Computed values

- the gas-phase addition Nb((CH3)3CN)(N(CH3)2)3 + HCl → Nb((CH3)3CNH)(N(CH3)2)3Cl: r2SCAN-D4//ωB97X-D3(BJ) (remark: not checked against measurements) reaction enthalpy at 298 K -131.6 kJ/mol
- the gas-phase reaction Rh(acac)3 → Rh(acac)2 + acac, acac: acetylacetonate: ωB97M(2)//PBE0-D3(BJ) (remark: not checked against measurements) reaction enthalpy at 298 K 308.9 kJ/mol
- the gas-phase protolysis IrF6 + CH3OH → Ir(CH3O)F5 + HF: CCSD(T)//ωB97X-D3(BJ) (remark: the same calculation in ωB97M-V missed its lab check on transition metals' reaction enthalpies; a large T1 diagnostic; strong spin-orbit coupling is left out) reaction enthalpy at 298 K -68.5 kJ/mol
- gas-phase reaction Hf(CH3O)(MeCp)2(CH3) + HOSiH2OSiH2OH → Hf(OSiH2OSiH2OH)(CH3O)(MeCp)(CH3) + MeCpH, second reactant: a molecular model of a pair of neighbouring silanols; surface modeled: silica; MeCpH: 1-methylcyclopentadiene: PW6B95-D3(BJ)//ωB97X-D3(BJ) (remark: not checked against measurements; the new group bends back onto the metal, which a surface may not allow) reaction enthalpy at 298 K -34.3 kJ/mol
- insertion reaction TiI4 + SiF2 → Ti(SiF2I)I3 in the gas phase: ωB97M-V//ωB97X-D3(BJ) (remark: this method missed its lab check on transition metals' reaction enthalpies; the bond is only partly broken in the product) reaction enthalpy at 298 K -45.2 kJ/mol, Gibbs energy of reaction at 100 °C and 1 bar 11.6 kJ/mol, Gibbs energy of reaction at 200 °C and 1 bar 27.2 kJ/mol, Gibbs energy of reaction at 300 °C and 1 bar 42.7 kJ/mol, Gibbs energy of reaction at 400 °C and 1 bar 58.1 kJ/mol
- gas-phase reaction Ir(EtCp)(cod) → IrH(cod) + cyclo[C(CHCH3)CHCHCHCH], cod: 1,5-cyclooctadiene: CCSD(T)//PBE0-D3(BJ) (remark: not checked against measurements) reaction enthalpy at 298 K 350.8 kJ/mol
- gas-phase reaction CH3C(CH2)CH3 → CH3CCH2 + CH3: PBE0-D3(BJ) (remark: not checked against measurements) reaction enthalpy at 298 K 404.3 kJ/mol, reaction entropy at 298 K and 1 bar 177 J/(mol K)
- gas-phase reaction VCl4 + HF → VFCl3 + HCl: CCSD(T)//PBE0-D3(BJ) (remark: not checked against measurements) reaction enthalpy at 298 K -3.1 kJ/mol
- the gas-phase reaction AlH3 → AlH2 + H: r2SCAN-D4//PBE0-D3(BJ) (remark: not checked against measurements) reaction enthalpy at 298 K 337.1 kJ/mol
- ScBr3 + AlCl3 → ScBr2Cl + AlBrCl2 (gas-phase ligand exchange): PBE0-D3(BJ)//ωB97X-D3(BJ) (remark: not checked against measurements) reaction enthalpy at 298 K 1.5 kJ/mol
- SiHCl3 + Al(CH3)3 → SiHCl2CH3 + Al(CH3)2Cl (gas-phase ligand exchange): ωB97M-V//ωB97X-D3(BJ) (remark: not checked against measurements) reaction enthalpy at 298 K -93.6 kJ/mol, Gibbs energy of reaction at 100 °C and 1 bar -98.0 kJ/mol, Gibbs energy of reaction at 200 °C and 1 bar -99.5 kJ/mol, Gibbs energy of reaction at 300 °C and 1 bar -101.0 kJ/mol, Gibbs energy of reaction at 400 °C and 1 bar -102.5 kJ/mol
- gas-phase ligand exchange between Cu(acac)2 and AlH3 to give CuH(acac) and AlH2(acac), acac: acetylacetonate: r2SCAN-D4//ωB97X-D3(BJ) (remark: not checked against measurements) reaction enthalpy at 298 K -110.2 kJ/mol
- gas-phase oxidative addition Rh(C2H4)(acac) + HCl → RhH(C2H4)(acac)Cl, acac: acetylacetonate: r2SCAN-D4//ωB97X-D3(BJ) (remark: the same calculation in ωB97M-V missed its lab check on transition metals' reaction enthalpies; a species has a lower, rearranged form) reaction enthalpy at 298 K -146.2 kJ/mol
- gas-phase reaction SiBr2(CH3)2 → C2H6 + SiBr2: RPBE//PBE0-D3(BJ) (remark: not checked against measurements) reaction enthalpy at 298 K 159.4 kJ/mol
- gas-phase reaction CHF3 → CF3 + H: ωB97M-V//PBE0-D3(BJ) (remark: not checked against measurements) reaction enthalpy at 298 K 445.7 kJ/mol
- gas-phase reaction Mo(NMe2)6 + NH3 → Mo(NH2)(NMe2)5 + HNMe2: PBE0-D3(BJ) (remark: not checked against measurements) reaction enthalpy at 298 K 16.5 kJ/mol, reaction entropy at 298 K and 1 bar 53 J/(mol K)
- the gas-phase reaction SiBr2(CH3)2 → SiBr(CH2)(CH3) + HBr: ωB97M(2)//PBE0-D3(BJ) (remark: not checked against measurements) reaction enthalpy at 298 K 326.5 kJ/mol
- gas-phase abstraction Ru(cymene)(chd) + OH → Ru(cyclo[C(C(CH3)2)CHCHC(CH3)CHCH])(chd) + H2O, chd: 1,3-cyclohexadiene, cymene: p-cymene: PBE0-D3(BJ)//ωB97X-D3(BJ) (remark: the same calculation in ωB97M-V missed its lab check on transition metals' reaction enthalpies) reaction enthalpy at 298 K -129.5 kJ/mol
- reaction of RhH(CO)4 with CH3OH to form Rh(CH3O)(CO)4 and H2 in the gas phase: PW6B95-D3(BJ)//ωB97X-D3(BJ) (remark: the same calculation in ωB97M-V missed its lab check on transition metals' reaction enthalpies) reaction enthalpy at 298 K 97.2 kJ/mol
- gas-phase reaction Si(NMe2)3(NEtMe) → Si(NHMe)(NMe2)3 + C2H4: PBE0-D3(BJ) (remark: not checked against measurements) reaction enthalpy at 298 K 94.4 kJ/mol, reaction entropy at 298 K and 1 bar 177 J/(mol K)
- gas-phase reaction P(OMe)3 + NH3 → P(NH2)(OMe)2 + MeOH: ωB97M-V//PBE0-D3(BJ) (remark: not checked against measurements) reaction enthalpy at 298 K 36.6 kJ/mol, Gibbs energy of reaction at 298 K and 1 bar 32 kJ/mol, Gibbs energy of reaction at 500 K and 1 bar 28 kJ/mol, Gibbs energy of reaction at 700 K and 1 bar 22 kJ/mol
- gas-phase reaction Sc(OEt)3 + NH3 → Sc(NH2)(OEt)2 + EtOH: PBE0-D3(BJ) (remark: not checked against measurements) reaction enthalpy at 298 K 72.2 kJ/mol, reaction entropy at 298 K and 1 bar -4 J/(mol K)
- gas-phase reaction Ru(cymene)(tmm) → Ru(tmm) + cymene, cymene: p-cymene, tmm: trimethylenemethane: RPBE//PBE0-D3(BJ) (remark: not checked against measurements) reaction enthalpy at 298 K 223.1 kJ/mol
- the gas-phase silylation Zn(CH3)2 + Si2H6 → Zn(SiH3)(CH3) + SiH3CH3: CCSD(T)//ωB97X-D3(BJ) (remark: not checked against measurements) reaction enthalpy at 298 K -27.3 kJ/mol